polar orthorhombic HfO<sub>2</sub> (space group 29) with cation-site Be at 3.12% and compensating O vacancies on 1.56% of the O sublattice, clamped to the polar phase's (001) plane at -2% biaxial strain, in its own lowest orientation, one quasi-random Hf31BeO63 cell; PBEsol (remark: not checked against measurements); energy relative to the polar Pca21 film: -18.7 meV per formula unit
polar orthorhombic Hf<sub>0.5</sub>Zr<sub>0.5</sub>O<sub>2</sub> (space group 29) with cation-site Be at 3.12% and compensating O vacancies on 1.56% of the O sublattice, clamped to the polar phase's (111) plane at -2% biaxial strain, in its own lowest orientation, one quasi-random Zr16Hf15BeO63 cell; PBEsol (remark: not checked against measurements); energy relative to the polar Pca21 film: 0.0 meV per formula unit